Crystal; Symmetry; Functional; Result
YTi2TaO8; C2/m; r2SCAN meta-GGA; "density of states effective mass for electrons 4.1 m_e; effective density of states at the conduction band edge at 300 K 2.1e+20 per cm³; energy separation between the two lowest conduction bands 0.08 eV; hole effective mass m_h* 2.2 m_e; hole density-of-states effective mass 2.2 m_e; N_v at 300 K 8e+19 per cm³"
C16H8N2; P-1; r²SCAN+rVV10; "distance to the convex hull 248 meV atom⁻¹; E_coh 5.72 eV atom⁻¹; volumetric mass density 1.46 g/cm^3"
KPuBr5; C2/c; HSE06 hybrid DFT; theoretical band gap 1.96 eV
olivine-type CaYGaO4; Pnma; r2SCAN meta-GGA; "principal component of the electric field gradient at the gallium site -5.89 ×10²¹ V/m²; (V_xx − V_yy)/V_zz at the Ga site 0.17; magnitude of the Ga quadrupole coupling constant 24.4 MHz; Ga NQR frequency ν_NQR (highest line) 12.2 MHz"
CaFeO2Br; C2/m; HSE06 hybrid DFT; theoretical direct gap E_g^dir 3.74 eV
TlAtBr2; R-3m; r²SCAN+rVV10; "average Bader volume of Tl 33.1 Å³; average Bader volume of At 55.1 Å³; average Bader volume of Br 40.4 Å³"
FrFeMo2O8; P-3; r²SCAN + spin-orbit coupling; "MAE per unit volume -0.15 MJ/m³; E_MCA -0.22 meV per magnetic atom"
PuTe2; P4/nmm; r²SCAN+rVV10; "CIE L* 64; a* value 10; colour coordinate b* 4; CIELAB chroma C* 10"